HSE06 ΔSCF on r²SCAN+rVV10 geometries predicts that a surface Si atom (bonded to 3 O, and to O of the adsorbate; 1.2 Å below the adsorbate-free surface's top heavy atom) beside reacted CO2 (inserted into a surface Si-O bond) on amorphous SiO2 with a surface OH density of 4.1 nm⁻² (surface concentration Γ = 0.69 nm⁻²) (remark: its lab check passed, but had no case like this; one small patch, and a learned potential made the glass; the surface is metastable, as it has a lower form; other products may be lower) has a binding energy E_b of the silicon 2p3/2 level with respect to the vacuum level of the surface without adsorbates (calibrated to one measured line) of 109.33 eV and a Si 2p3/2 binding energy shift relative to the substrate peak of 0.42 eV. HSE06 ΔSCF on r²SCAN+rVV10 geometries gives a surface Si atom (bonded to 3 N, and to C of the adsorbate; 0.1 Å below the adsorbate-free surface's top heavy atom) beside reacted CH4 (split into CH3 (on Si) and H (on N)) on pristine β-Si3N4(0001) (surface concentration Γ = 0.67 nm⁻²) (remark: its lab check passed, but had no case like this; the surface is metastable, as it has a lower form; other products may be lower) a binding energy E_b of the silicon 2p3/2 level with respect to the vacuum level of the surface without adsorbates (calibrated to one measured line) of 105.93 eV and a Si 2p3/2 binding energy shift relative to the substrate peak of -0.89 eV.